Calculations on Ca5Mn3O8 (F222) with r²SCAN+rVV10 yield an average volume per atom of 12.5 Å3/atom.
Calculations on Ti2NSe (#194) with PBE yield a bulk modulus K of 166 GPa.
With r2SCAN, we obtain for CsAgF4 (I4/mcm) a theoretical density of 4.24 g/cm³ and a cohesive energy of the solid of 3.08 eV/atom.
With r2SCAN, we obtain for the (100) surface of B2 RuAl (#221) a surface energy σ of 2.80 J/m2.
Calculations on Rb2HfBr6 (#164) with r²SCAN+rVV10 yield a theoretical density of 4.70 g/cm³, a formation energy ΔE_cp relative to the most competing phases of 17 meV per atom and a cohesive energy of the solid of 3.76 eV/atom.
Calculations on CsAlAs2S5 (#20) with r²SCAN+rVV10 yield a net magnetization of 0.00 Bohr magnetons per atom.
With r²SCAN+U, we obtain for LaVO3 (I4/mcm) a net magnetization of 0.00 Bohr magnetons per atom.
With r2SCAN, we obtain for EuPd2Al (#63) a net magnetization of 1.75 Bohr magnetons per atom.
Calculations on the (001) surface of Ti7Mo2Al3 (#139) with r2SCAN yield a surface energy σ of 1.85 J/m2.
Calculations on NaPtAs (#129) with r2SCAN yield a net magnetization of 0.00 Bohr magnetons per atom.
Calculations on CsCo2O6 (#227) (transition: Curie) with r²SCAN linear response yield a T_C^MFA (linear response) of 473 K and a Curie-Weiss temperature from linear response of 473 K.
Calculations on TlAuS2 (#15) with r²SCAN+rVV10 yield an average volume per atom of 25.1 Å3/atom.